Simulation summary

With HSE06, we obtain for Na5Fe3F14 (P21/c) a maximum absolute site-projected moment within Fe spheres of 4.11 μB and a maximum absolute site-projected moment within F spheres of 0.11 μB. Experiment gives Na5Fe3F14 (γ, P42212) an ordered moment of 5.2 μB (for Fe, neutron diffraction).

With HSE06, we obtain for CuCrSbO6 (P4_2nm, No. 102) a maximum absolute site-projected moment within Cr spheres of 1.69 μB, a maximum absolute site-projected moment within Cu spheres of 1.14 μB and a maximum absolute site-projected moment within O spheres of 0.19 μB.